First-principles data

At the ωB97M-V//PBE0-D3(BJ) level, gaseous [VPh4]2 (remark: a ground state's spin is unsure) shows a relative energy of the broken-symmetry singlet (triplet = 0) of 0.1 kJ/mol.
At the PBE0-D3(BJ) level, gaseous CrBr4 shows a relative energy of the broken-symmetry singlet (triplet = 0) of 58.9 kJ/mol.
According to PBE0-D3(BJ), gaseous NiCl2(SMe2) has a relative energy of the broken-symmetry singlet (triplet = 0) of 38.8 kJ/mol.
At the ωB97M(2)//PBE0-D3(BJ) level, gaseous MoOF2 shows an energy of the broken-symmetry singlet relative to the triplet of 26.2 kJ/mol.
At the PBE0-D3(BJ) level, gaseous CrO2 shows a relative energy of the broken-symmetry singlet (triplet = 0) of 36.2 kJ/mol.
According to PBE0-D3(BJ), gaseous NiCl2(C2H4) has a relative energy of the broken-symmetry singlet (triplet = 0) of 35.7 kJ/mol.
At the r²SCAN-D4//PBE0-D3(BJ) level, gaseous RhBr (remark: spin-orbit coupling is treated only roughly; the program warned about an electronic state) shows a relative energy of the broken-symmetry singlet (triplet = 0) of 36.2 kJ/mol.
According to r²SCAN-D4//PBE0-D3(BJ), gaseous NiCl2(OH2) has a relative energy of the broken-symmetry singlet (triplet = 0) of 59.2 kJ/mol.
At the r²SCAN-D4//PBE0-D3(BJ) level, gaseous NiHI shows a relative energy of the broken-symmetry singlet (triplet = 0) of 41.5 kJ/mol.
According to PBE0-D3(BJ), gaseous MoF4 has a relative energy of the broken-symmetry singlet (triplet = 0) of 40.0 kJ/mol.
According to ωB97M-V//PBE0-D3(BJ), gaseous Fe(allyl)2 has a relative energy of the broken-symmetry singlet (triplet = 0) of 60.7 kJ/mol.
At the PBE0-D3(BJ) level, gaseous Fe(PF3)4 shows a relative energy of the broken-symmetry singlet (triplet = 0) of 40.3 kJ/mol.